Computed values

| compound | symmetry | method | remark | formation energy referenced to the Cm phases of Mg2Cd4Se5Te and Mg2Cd4S5Te [meV/atom] |
|---|---|---|---|---|
| Mg2Cd4Se3S2Te | Cm | HSEsol | doubtful: it includes the strain energy of another functional's geometry | -1.557 |